First-principles data

At the r2SCAN level, Ca2Y2Zn3 [R-3m, #166] shows a PDOS(E_F) of calcium 3d orbitals per eV per atom of Ca of 0.40, a PDOS(E_F) of yttrium 4d orbitals per eV per atom of Y of 0.68 and a PDOS(E_F) of zinc 3d orbitals per eV per atom of Zn of 0.007. According to r2SCAN, Zr5MoRh4 [P4/mmm, #123] has a PDOS(E_F) of zirconium 4d orbitals per eV per atom of Zr of 0.59, a PDOS(E_F) of molybdenum 4d orbitals per eV per atom of Mo of 0.99 and a PDOS(E_F) of rhodium 4d orbitals per eV per atom of Rh of 0.47. According to r2SCAN, SrCoGe2 [R-3m] has a PDOS(E_F) of strontium 4d orbitals per eV per atom of Sr of 0.45, a PDOS(E_F) of cobalt 3d orbitals per eV per atom of Co of 1.07, a PDOS(E_F) of germanium 4s orbitals per eV per atom of Ge of 0.014 and a PDOS(E_F) of germanium 4p orbitals per eV per atom of Ge of 0.31. According to r2SCAN, WPdPt14 [P4/mmm, #123] has a PDOS(E_F) of tungsten 5d orbitals per eV per atom of W of 0.87, a PDOS(E_F) of palladium 4d orbitals per eV per atom of Pd of 1.24 and a PDOS(E_F) of platinum 5d orbitals per eV per atom of Pt of 1.20.